Calculated properties

According to r2SCAN+rVV10, wz-Ga0.75Sc0.25N with a cation-site In concentration of 4.17% (zero pressure, single Ga34Sc12In2N48 SQS realization, uniform (no nucleation or domain walls) switching through the layered hexagonal structure) (remark: this method missed its lab check; real films switch at far lower fields) has an intrinsic switching field from the maximum slope of the energy path, forward of 25.3 MV/cm and an intrinsic E_c from the steepest slope of the path (backward) of 25.1 MV/cm.
At the DFT (r2SCAN) level, polar orthorhombic (Pca21) Hf0.5Zr0.5O2 with Sc on 12.5% of the cation sites and compensating vacancies on 3.12% of the O sites (stress-free, one quasi-random Hf14Zr14Sc4O62 cell, uniform polarization reversal through the tetragonal structure) (remark: the same calculation in r2SCAN+rVV10 missed its lab check; real films switch at far lower fields) shows an intrinsic switching field from the maximum slope of the energy path, forward of 5.9 MV/cm and an intrinsic E_c from the steepest slope of the path (backward) of 5.4 MV/cm.
According to DFT-LDA, Ti-doped polar orthorhombic ZrO2 (Pca2₁) with Ti on 6.25% of cation sites (film orientation (001), biaxial strain -3%, one Zr30Ti2O64 SQS, switching path: uniform, via Pbcm, oxygen through the cation planes) (remark: the same calculation in r2SCAN+rVV10 missed its lab check; real films switch at far lower fields) has an intrinsic switching field from the maximum slope of the energy path, forward of 14.6 MV/cm and an intrinsic E_c from the steepest slope of the path (backward) of 15.0 MV/cm.
According to DFT (r2SCAN), polar orthorhombic ZrO2 (space group 29) with cation-site Sc at 6.25% and compensating O vacancies on 1.56% of the O sublattice ((001) film, -1% biaxial strain, Zr30Sc2O63 SQS cell, homogeneous polarization switching via the tetragonal phase) (remark: the same calculation in r2SCAN+rVV10 missed its lab check; real films switch at far lower fields) has an intrinsic switching field from the maximum slope of the energy path, forward of 8.3 MV/cm and an intrinsic E_c from the steepest slope of the path (backward) of 7.9 MV/cm.
According to DFT (r2SCAN), polar orthorhombic Hf0.5Zr0.5O2 containing Ge on 6.25% of cation sites and uncompensated V_O on 1.56% of O sites (stress-free, one Hf15Zr15Ge2O63 SQS, homogeneous ferroelectric reversal, oxygen shifting across the cation planes via the Pbcm phase) (remark: the same calculation in r2SCAN+rVV10 missed its lab check; real films switch at far lower fields) has an intrinsic switching field from the maximum slope of the energy path, forward of 16.1 MV/cm and an intrinsic E_c from the steepest slope of the path (backward) of 16.1 MV/cm.
At the DFT (PBEsol) level, wz-Ga0.75Sc0.25N with a cation-site Lu concentration of 4.17% (zero pressure, single Ga34Sc12Lu2N48 SQS realization, uniform (no nucleation or domain walls) switching through the layered hexagonal structure) (remark: the same calculation in r2SCAN+rVV10 missed its lab check; real films switch at far lower fields) shows an intrinsic switching field from the maximum slope of the energy path, forward of 21.3 MV/cm and an intrinsic E_c from the steepest slope of the path (backward) of 21.2 MV/cm.
At the r2SCAN+rVV10 level, wz-AlN with a cation-site Gd concentration of 33.3% ((0001) layer under equibiaxial strain of 0%, one Al32Gd16N48 special quasi-random cell, domain-wall-free polarity inversion through the h-BN-like layered structure) (remark: this method missed its lab check; real films switch at far lower fields) shows an intrinsic switching field from the maximum slope of the energy path, forward of 33.8 MV/cm and an intrinsic E_c from the steepest slope of the path (backward) of 34.2 MV/cm.
According to r2SCAN+rVV10, polar orthorhombic HfO2 (space group Pca2_1) with compensating V_O on 3.12% of O sites and Al on 12.5% of cation sites, the dopants filling adjacent cation planes normal to the b axis in turn (homogeneous switching, Pca2_1 → Pbcm → Pca2_1 with O crossing the cation planes, stress-free Hf28Al4O62 cell) (remark: this method missed its lab check; real films switch at far lower fields) has an intrinsic switching field from the maximum slope of the energy path, forward of 17.8 MV/cm and an intrinsic E_c from the steepest slope of the path (backward) of 27.9 MV/cm.
At the DFT (r2SCAN) level, wurtzite GaN carrying Mg on the cation sublattice at 8.33% site occupancy and O on the anion sublattice at 8.33% site occupancy (zero pressure, single Ga44Mg4N44O4 SQS realization, uniform (no nucleation or domain walls) switching through the layered hexagonal structure) (remark: the same calculation in r2SCAN+rVV10 missed its lab check; real films switch at far lower fields) shows an intrinsic switching field from the maximum slope of the energy path, forward of 38.0 MV/cm and an intrinsic E_c from the steepest slope of the path (backward) of 37.8 MV/cm.
According to DFT (r2SCAN), polar orthorhombic (Pca21) HfO2 with Lu on 12.5% of the cation sites and Ta on 12.5% of the cation sites (no applied stress, one quasirandom Hf24Lu4Ta4O64 supercell, single-domain homogeneous reversal by way of the T phase (P4_2/nmc)) (remark: the same calculation in r2SCAN+rVV10 missed its lab check; real films switch at far lower fields) has an intrinsic switching field from the maximum slope of the energy path, forward of 14.3 MV/cm and an intrinsic E_c from the steepest slope of the path (backward) of 15.8 MV/cm.
According to DFT (r2SCAN), orthorhombic Pca2_1 HfO2:Y (6.25% of cation sites) with compensating vacancies on 1.56% and additional uncompensated vacancies on 1.56% of the O sites (zero stress, single Hf30Y2O62 SQS cell, homogeneous polarization switching with polar and spacer layers interchanged) (remark: the same calculation in r2SCAN+rVV10 missed its lab check; real films switch at far lower fields) has an intrinsic switching field from the maximum slope of the energy path, forward of 14.8 MV/cm and an intrinsic E_c from the steepest slope of the path (backward) of 9.6 MV/cm.
According to DFT (PBEsol), wurtzite GaN co-doped with Li (8.33% of cation sites) and Nb (8.33% of cation sites) (zero pressure, single Ga40Li4Nb4N48 SQS realization, uniform (no nucleation or domain walls) switching through the layered hexagonal structure) (remark: the same calculation in r2SCAN+rVV10 missed its lab check; real films switch at far lower fields) has an intrinsic switching field from the maximum slope of the energy path, forward of 24.5 MV/cm and an intrinsic E_c from the steepest slope of the path (backward) of 24.3 MV/cm.
According to r2SCAN+rVV10, Ce-doped polar orthorhombic ZrO2 (Pca2₁) with Ce on 6.25% of cation sites ((111) film, -2% biaxial strain, Zr30Ce2O64 SQS cell, homogeneous polarization switching via the tetragonal phase) (remark: this method missed its lab check; real films switch at far lower fields) has an intrinsic switching field from the maximum slope of the energy path, forward of 7.8 MV/cm and an intrinsic E_c from the steepest slope of the path (backward) of 7.1 MV/cm.
According to DFT (PBEsol), nonstoichiometric wurtzite-type Zn0.67Mg0.33O in which 2.08% of the oxygen positions are left empty and uncompensated (zero pressure, single Zn32Mg16O47 SQS realization, uniform (no nucleation or domain walls) switching through the layered hexagonal structure) (remark: the same calculation in r2SCAN+rVV10 missed its lab check; real films switch at far lower fields) has an intrinsic switching field from the maximum slope of the energy path, forward of 13.1 MV/cm and an intrinsic E_c from the steepest slope of the path (backward) of 12.9 MV/cm.
At the DFT (r2SCAN) level, polar orthorhombic (Pca21) ZrO2 with Ge on 12.5% of the cation sites, with the dopants filling adjacent cation planes in turn, normal to the polar phase's a axis (stress-free, Zr28Ge4O64 cell, uniform polarization reversal through the tetragonal structure) (remark: the same calculation in r2SCAN+rVV10 missed its lab check; real films switch at far lower fields) shows an intrinsic switching field from the maximum slope of the energy path, forward of 29.4 MV/cm and an intrinsic E_c from the steepest slope of the path (backward) of 15.9 MV/cm.
At the DFT (PBEsol) level, polar orthorhombic (Pca21) ZrO2 with Gd on 6.25% of the cation sites and Nb on 6.25% of the cation sites (no applied stress, one quasirandom Zr28Gd2Nb2O64 supercell, single-domain homogeneous reversal by way of the T phase (P4_2/nmc)) (remark: the same calculation in r2SCAN+rVV10 missed its lab check; real films switch at far lower fields) shows an intrinsic switching field from the maximum slope of the energy path, forward of 8.6 MV/cm and an intrinsic E_c from the steepest slope of the path (backward) of 9.0 MV/cm.
According to DFT (r2SCAN), wz-GaN with a cation-site Lu concentration of 8.33% ((0001) layer under equibiaxial strain of +1%, one Ga44Lu4N48 special quasi-random cell, domain-wall-free polarity inversion through the h-BN-like layered structure) (remark: the same calculation in r2SCAN+rVV10 missed its lab check; real films switch at far lower fields) has an intrinsic switching field from the maximum slope of the energy path, forward of 37.9 MV/cm and an intrinsic E_c from the steepest slope of the path (backward) of 38.0 MV/cm.
At the DFT (r2SCAN) level, polar orthorhombic HfO2 (space group 29) with cation-site Sr at 3.12% and compensating O vacancies on 1.56% of the O sublattice ((111) thin film, in-plane biaxial strain 0%, one Hf31SrO63 quasirandom supercell, homogeneous ferroelectric switching along the polar/spacer layer-exchange path) (remark: the same calculation in r2SCAN+rVV10 missed its lab check; another path to the same state is lower; real films switch at far lower fields) shows an intrinsic switching field from the maximum slope of the energy path, forward of 13.1 MV/cm and an intrinsic E_c from the steepest slope of the path (backward) of 11.1 MV/cm.
According to r2SCAN+rVV10, wz-Al0.67Sc0.33N with a cation-site Y concentration of 8.33% ((0001) layer under equibiaxial strain of +3%, one Al28Sc16Y4N48 special quasi-random cell, domain-wall-free polarity inversion through the h-BN-like layered structure) (remark: this method missed its lab check; real films switch at far lower fields) has an intrinsic switching field from the maximum slope of the energy path, forward of 10.1 MV/cm and an intrinsic E_c from the steepest slope of the path (backward) of 10.2 MV/cm.
At the DFT (r2SCAN) level, polar orthorhombic HfO2 (space group 29) with cation-site Ba at 3.12% and compensating O vacancies on 1.56% of the O sublattice (film orientation (111), biaxial strain +2%, one Hf31BaO63 SQS, switching path: uniform, via Pbcm, oxygen through the cation planes) (remark: the same calculation in r2SCAN+rVV10 missed its lab check; real films switch at far lower fields) shows an intrinsic switching field from the maximum slope of the energy path, forward of 20.0 MV/cm and an intrinsic E_c from the steepest slope of the path (backward) of 17.6 MV/cm.
At the DFT (PBEsol) level, polar orthorhombic (Pca21) ZrO2 with Ca on 3.12% of the cation sites and compensating vacancies on 1.56% of the O sites ((001) film at +1% biaxial strain, one quasi-random Zr31CaO63 cell, uniform polarization reversal with oxygen crossing the cation planes, through Pbcm) (remark: the same calculation in r2SCAN+rVV10 missed its lab check; real films switch at far lower fields) shows an intrinsic switching field from the maximum slope of the energy path, forward of 15.1 MV/cm and an intrinsic E_c from the steepest slope of the path (backward) of 15.0 MV/cm.
At the DFT (r2SCAN) level, polar orthorhombic (Pca21) HfO2 (film orientation (111), biaxial strain +3%, switching mode uniform, path with polar and spacer layers exchanged) (remark: the same calculation in r2SCAN+rVV10 missed its lab check; real films switch at far lower fields) shows an intrinsic switching field from the maximum slope of the energy path, forward of 12.7 MV/cm and an intrinsic E_c from the steepest slope of the path (backward) of 13.0 MV/cm.
At the DFT (PBEsol) level, polar orthorhombic (Pca21) Hf0.5Zr0.5O2 with Ca on 3.12% of the cation sites and compensating vacancies on 1.56% of the O sites ((111) film at +1% biaxial strain, one quasi-random Zr16Hf15CaO63 cell, uniform polarization reversal with oxygen crossing the cation planes, through Pbcm) (remark: the same calculation in r2SCAN+rVV10 missed its lab check; real films switch at far lower fields) shows an intrinsic switching field from the maximum slope of the energy path, forward of 18.5 MV/cm and an intrinsic E_c from the steepest slope of the path (backward) of 17.1 MV/cm.
At the DFT (r2SCAN) level, polar orthorhombic (Pca21) ZrO2 ((111) film at +1% biaxial strain, uniform polarization reversal with oxygen crossing the cation planes, through Pbcm) (remark: the same calculation in r2SCAN+rVV10 missed its lab check; real films switch at far lower fields) shows an intrinsic switching field from the maximum slope of the energy path, forward of 15.0 MV/cm and an intrinsic E_c from the steepest slope of the path (backward) of 15.0 MV/cm.
At the DFT (PBEsol) level, wurtzite GaN co-doped with Mg (25% of cation sites) and Ti (25% of cation sites) (zero pressure, single Ga24Mg12Ti12N48 SQS realization, uniform (no nucleation or domain walls) switching through the layered hexagonal structure) (remark: the same calculation in r2SCAN+rVV10 missed its lab check; real films switch at far lower fields) shows an intrinsic switching field from the maximum slope of the energy path, forward of 15.8 MV/cm and an intrinsic E_c from the steepest slope of the path (backward) of 13.9 MV/cm.
At the DFT (PBEsol) level, polar orthorhombic Hf0.5Zr0.5O2 (space group 29) with cation-site La at 6.25% and compensating O vacancies on 1.56% of the O sublattice ((111) film, 0% biaxial strain, Hf15Zr15La2O63 SQS cell, homogeneous polarization switching via the tetragonal phase) (remark: the same calculation in r2SCAN+rVV10 missed its lab check; the tetragonal structure is distorted; real films switch at far lower fields) shows an intrinsic switching field from the maximum slope of the energy path, forward of 17.2 MV/cm and an intrinsic E_c from the steepest slope of the path (backward) of 11.3 MV/cm.
According to DFT-LDA, polar orthorhombic HfO2 (space group 29) with cation-site Mg at 3.12% and compensating O vacancies on 1.56% of the O sublattice ((001) film, -3% biaxial strain, Hf31MgO63 SQS cell, homogeneous polarization switching via the tetragonal phase) (remark: the same calculation in r2SCAN+rVV10 missed its lab check; real films switch at far lower fields) has an intrinsic switching field from the maximum slope of the energy path, forward of 15.7 MV/cm and an intrinsic E_c from the steepest slope of the path (backward) of 14.4 MV/cm.
According to DFT (r2SCAN), wz-Al0.75Sc0.25N with a cation-site La concentration of 8.33% ((0001) layer under equibiaxial strain of +1%, one Al32Sc12La4N48 special quasi-random cell, domain-wall-free polarity inversion through the h-BN-like layered structure) (remark: the same calculation in r2SCAN+rVV10 missed its lab check; real films switch at far lower fields) has an intrinsic switching field from the maximum slope of the energy path, forward of 25.4 MV/cm and an intrinsic E_c from the steepest slope of the path (backward) of 24.2 MV/cm.
According to r2SCAN+rVV10, polar orthorhombic Hf0.5Zr0.5O2 (space group 29) with cation-site Zn at 6.25% and compensating O vacancies on 3.12% of the O sublattice (no applied stress, one quasirandom Hf15Zr15Zn2O62 supercell, single-domain homogeneous reversal by way of the T phase (P4_2/nmc)) (remark: this method missed its lab check; real films switch at far lower fields) has an intrinsic switching field from the maximum slope of the energy path, forward of 10.6 MV/cm and an intrinsic E_c from the steepest slope of the path (backward) of 8.4 MV/cm.
According to DFT (PBEsol), wurtzite ZnO doped with Mg (50% of all cation sites), with the dopants restricted to alternating c-planes (stress-free Zn24Mg24O48 supercell, coherent polarization reversal via the layered hexagonal structure) (remark: the same calculation in r2SCAN+rVV10 missed its lab check; real films switch at far lower fields) has an intrinsic switching field from the maximum slope of the energy path, forward of 10.0 MV/cm and an intrinsic E_c from the steepest slope of the path (backward) of 10.0 MV/cm.
According to DFT-LDA, polar orthorhombic (Pca21) Hf0.5Zr0.5O2 with Y on 3.12% of the cation sites, Sc on 3.12% of the cation sites and compensating vacancies on 1.56% of the O sites (stress-free, one quasi-random Hf15Zr15YScO63 cell, uniform polarization reversal with oxygen crossing the cation planes, through Pbcm) (remark: the same calculation in r2SCAN+rVV10 missed its lab check; real films switch at far lower fields) has an intrinsic switching field from the maximum slope of the energy path, forward of 17.8 MV/cm and an intrinsic E_c from the steepest slope of the path (backward) of 17.1 MV/cm.
At the DFT (PBEsol) level, wurtzite GaN doped with Ti (18.8% of cation sites), charge-compensated by cation vacancies (6.25% of cation sites) (zero pressure, single Ga36Ti9N48 SQS realization, uniform (no nucleation or domain walls) switching through the layered hexagonal structure) (remark: the same calculation in r2SCAN+rVV10 missed its lab check; real films switch at far lower fields) shows an intrinsic switching field from the maximum slope of the energy path, forward of 27.5 MV/cm and an intrinsic E_c from the steepest slope of the path (backward) of 16.4 MV/cm.